## clean Mo(110), HCOOH adsorbed, 1.12 nm² of surface per supercell
r2SCAN+rVV10 results
shortest distance from the molecule's C to the surface's Mo: 2.20 Å
shortest distance from the molecule's O to the surface's Mo: 2.13 Å
largest C-O bond stretch on adsorption: 18 %
net QTAIM (Bader) charge of the adsorbed species: -1.03 e